1. CsGdMnO$_3$ [Cmcm]: r²SCAN+U (remark: elastically unstable) density ρ 5.60 g/cm³
2. ytterbium phosphide [Fm$\bar{3}$m]: r2SCAN density ρ 7.69 g/cm³; vs experiment: density 7720 kg/m³, or 7.72 g/cm³ (NaCl structure, single crystal, X-ray lattice constants)
3. La$_3$Al$_2$MoO$_9$ [P$\bar{3}$m1]: r²SCAN+U density ρ 6.74 g/cm³
4. Sr4ScMoO8 [P2/m]: r²SCAN+U density ρ 5.09 g/cm³
5. Li2ZnSn [Fm-3m]: r2SCAN (remark: elastically unstable) density ρ 4.91 g/cm³
6. V$_3$Fe$_2$Ru$_2$ [R$\bar{3}$m]: r2SCAN density ρ 8.55 g/cm³
7. 4Ha-niobium diselenide: r²SCAN+rVV10 density ρ 6.24 g/cm³; vs experiment: density 6.28 g/cm³ (layered hexagonal)
8. C$_6$H$_{14}$Cl$_2$Na$_2$O$_9$S$_2$ [C2/c]: r²SCAN+rVV10 density ρ 1.85 g/cm³